First-principles data

Y2MgTe4(010) surface in C2/m, 4.3-Å-thick slab by r2SCAN => EA 3.66 eV
ReSrO3 in C2/m, niobium at the rhenium position (Nb(Re)), sublattice concentration 1/6 by r²SCAN+D3(BJ)-ATM => substitution energy -2.15 eV
CaSrBa2Te4 in P2/m by PBEsol => formation energy -1.71 eV atom⁻¹
Ca4FeO5 in I4/m, (100) surface, 3.7 Å film by r2SCAN => E_vac − E_VBM 3.24 eV
CaZnIn4 in Cmcm, (110) surface, 13.0 Å film by MACE-MPA-0 (machine-learned potential) => surface energy 0.51 J/m2
Co3Si in Cmcm by HSE06 (remark: doubtful: the cells may be in different spin or electronic states, so their differences needn't come from the stated change) => N(E) within ~0.2 eV of EF 0.388 states/eV per atom, spin polarization near EF -26.18 %, highest spin moment of any atom 2.054 μ_B
B-Ta2O5 in C2/c, Ce substituting for Ta, 1 in 12 by MVS (remark: doubtful: the moment doesn't fit the electron count, so bands are partly filled on this k-mesh) => total spin magnetic moment of the cell 0.892 μ_B, highest spin moment of any atom 0.092 μ_B
Rh2Ru in P-3m1 by r2SCAN => N(E) within ~0.2 eV of EF 1.044 states/eV per atom, mean Fermi velocity ⟨vF⟩ 5.627 10⁵ m/s
CaPtCuGa2 in I-4m2 by PBEsol (remark: without LO-TO splitting) => highest phonon wavenumber at q = 0 (without LO–TO splitting) 226 cm-1
TaCu3 in P4/mmm, neutral Cu vacancy (8-fold site), 32-atom cell by r2SCAN => N(E) within ~0.4 eV of EF 0.579 states/eV per atom
MgBi2O4 in C2/m, (010) surface, 5.0 Å film by HSE06 => calculated energy band gap 2.53 eV
BiTl2NaI6 in R3, lead at the thallium position (Pb(Tl)) (site 1 of 2), with 12.5% lead by r2SCAN => cell length a 8.443 angstrom, lattice parameter c 21.61 angstrom, average distance from the dopant site to its 6 nearest neighbors 3.290 angstrom, change in cell volume per atom 0.371 %
TiYNO2 in I212121, neutral titanium vacancy (V(Ti)), 40-atom supercell by evGW@r²SCAN => calculated energy gap between occupied and unoccupied states 1.929 eV
NbSe2 in Cm by r²SCAN+D3(BJ) => N(E) within ~0.4 eV of EF 0.713 states/eV per atom
Pd3MgP(010) surface in P21/m, 5.9-Å-thick slab by SOGGA (remark: doubtful: it includes the strain energy of another functional's geometry) => surface energy 1.29 J/m2
ZrTa2NbN4 in P-6m2, (11-20) surface, 4.5 Å film by HSE06 => N(E) within ~0.2 eV of EF 0.478 states/eV per atom
Sn2Hf6Ge, (10-10)-oriented slab, about 13 Å thick, orientation given in the ordered crystal's axes, with lead in place of the outermost tin by PBEsol => N(E) within ~0.2 eV of EF 0.863 states/eV per atom
HgMnCa4O6 in C2/m by r2SCAN => mean atomic volume 13.3 Å3/atom
Sr2NbO4 in I4/mmm, (100) surface, 8.0 Å film by HSE06 => N(E) within ~0.2 eV of EF 0.222 states/eV per atom
Zn6Pd3La2(10-10) surface in P-62m, 6.6-Å-thick slab by HSE06 => WF 3.34 eV
hexagonal TiBaO3, ruthenium at the titanium position (Ru(Ti)) (site 1 of 2), sublattice concentration 1/6 by WC => total spin magnetic moment of the cell 2 μ_B, highest spin moment of any atom 1.280 μ_B
Ti3S(010) surface in Cmcm, 9.2-Å-thick slab by LDA => N(E) within ~0.2 eV of EF 1.130 states/eV per atom
Zr4HfSe10 in C2/m by PET-OMat-S+D3(BJ) (machine-learned potential) => formation energy -1.35 eV atom⁻¹
Mo8W(100) surface in I4/mmm, 9.4-Å-thick slab by HSE06 => calculated energy band gap 0.00 eV